Calculated properties

crystal; symmetry; functional; result
Hg2Cd3SSe4; Imm2; r2SCANh; calculated Eg 0.77 eV
CsYCdCl6; P312; optB86b-vdW; calculated Eg 4.03 eV
YTiNO2; I212121; DFT-r2SCAN; static εr 124.6
Mg2Cd2TeS3; Pm; DFT-HSE06; electron effective mass m* 0.21 m0